First-principles data

crystal & system & method & remark & result \\
\hline
gas-phase dissociative ionization e⁻ + SnMeCl3 → SnMeCl2 + Cl⁺ + 2 e⁻ & - & ωB97M-V//ωB97X-D3(BJ) & not checked against measurements & thermochemical threshold energy at 0 K 16.77 eV \\
reactant complex of the gas-phase reaction Si(CH3)3(NHSi(CH3)3) + cyclo[OSiH2OSiH2] → Si(CH3)3(NHSiH2OSiH2OSi(CH3)3) & singlet; second reactant: a molecular model of a siloxane ring of two Si; surface modeled: silica & ωB97X-D3(BJ) & - & Si-N distance (bond that the reaction forms) 2.20 Å; Si-N Mayer bond order (bond that the reaction forms) 0.42 \\
In adsorbed on free-standing monolayer 1T-SnS₂ & - & HSE & such sites, shapes and spins missed their lab check & net spin moment (charge +2) 1 μB; distance from the In atom to its nearest neighbour, S (charge +2) 2.60 Å; height of the In atom above the sheet's outer atomic plane (charge +2) 1.64 Å; Bader charge of the In atom (charge +2) 1.08 e; net spin moment (charge +1) 0.0 μB; distance from the In atom to its nearest neighbour, S (charge +1) 3.03 Å \\
the aqueous oxidation of the Si-H bond of Si(SiH3)(SnH3)(OH)-H (a cluster model of SiGeSn) by H2O2 & 3 further explicit waters, etchant at 1 mol/L, one-step oxidation & B3LYP-D4/C-PCM & this method missed its lab check; B3LYP-D4 and ωB97M-V disagree, so the saddle may be misplaced; a lower path may exist & Gibbs energy rise at 25 °C (between the two points that set ωB97M-V's barrier) 113.9 kJ/mol \\
BHF₂* dissociation to BF₂* + H* at the (0001) surface of ruthenium & - & rev-vdW-DF2 & not checked against measurements & reaction energy (each species adsorbed separately) -0.13 eV \\
gas-phase reaction Rh(EtCp)(cod) → Rh(EtCp) + cod & cod: 1,5-cyclooctadiene & a collision-limit estimate on ωB97M(2)//PBE0-D3(BJ) & not checked against measurements & log10 of an upper bound on the high-pressure rate constant in s⁻¹ (200 °C) -22.8; log10 of an upper bound on the high-pressure rate constant in s⁻¹ (300 °C) -15.0; log10 of an upper bound on the high-pressure rate constant in s⁻¹ (400 °C) -9.5 \\
low-density amorphous InGaZnO₄ (5.24 g/cm³) & O atom (neighbours Zn at 1.94 Å (which has 4 O), Zn at 1.96 Å (4 O), In at 2.00 Å (4 O); 3.72 Å from the defect) at an O vacancy (charge 0; the missing O was bonded to 1 In, 1 Ga and 1 Zn; nearest metals Zn at 1.7 Å, In at 1.7 Å, Ga at 2.8 Å, In at 3.1 Å and Ga at 3.3 Å) & r²SCAN & not checked against measurements; a learned potential made the glass; with the core hole its sign may differ & initial-state O 1s binding-energy shift (relative to its element's mean in the defect-free film) -0.55 eV; initial-state O 1s binding-energy shift (relative to the same atom without the defect) -0.78 eV \\
Cl-terminated Si₀.₅Ge₀.₅(100)-(2×1) with one Cl per dimer atom & etch step (*Ge)SiCl3 → *GeCl + SiCl2(g) (SiCl2 leaving; once the site has reacted with 2 Cl2), at the Si that starts bonded to Cl at 2.07, Cl at 2.07, Cl at 2.08, Cl at 2.69 and Ge at 2.55 Å, whose 2.07 Å bond breaks, whose 2.55 Å bond breaks, 1.22 nm² cell & HSE06-D3(BJ)//r²SCAN+rVV10 with a ωB97M-V cluster correction & r2SCAN+rVV10 missed its lab check on desorption; includes the strain of a crowded layer; may include the relief of strain in an etched pit; one random arrangement of the alloy; other bonds change too & reaction energy (to the separated products) 1.08 eV; desorption energy of the gaseous product 0.11 eV \\